Calculations on a surface W atom (bonded to H, 2 O and 10 W; 1.1 Å below the adsorbate-free surface's top heavy atom) beside the adsorbed product of the step NH3 → NH2* + H* (NH3 dissociates at a bond to H) on p(2×1)-O/W(110) (0.5 ML, threefold hollow) (coverage 0.88 per nm²) with r²SCAN on r²SCAN+rVV10 geometries (remark: the product may have lower forms) yield a ground-state Bader charge of W of 0.77 e and a Bader charge of W with the core hole (hole charge included) of 0.21 e.